Computed values

We ran LAK on r2SCAN geometries on ZnTe (F-43m) with Ga on 6.25% of the Zn sites (1.1×10²¹ cm⁻³) (periodic array of neutral dopants, at the undoped r2SCAN+rVV10 lattice, no spin-orbit coupling) (remark: not checked against measurements; its carriers are neither clearly free nor bound) and found that its calculated mean energy of the majority-spin Ga s level in the gap above the valence band edge is 1.62 eV, its calculated bottom of the majority-spin Ga s level in the gap above the valence band edge is 1.38 eV, its calculated maximum energy of the majority-spin Ga s-derived gap states above the VBM is 1.70 eV, its percent occupancy of the majority-spin Ga s level in the forbidden gap is 100 % and its localisation on Ga of the majority-spin Ga s defect level in the gap is 30 %.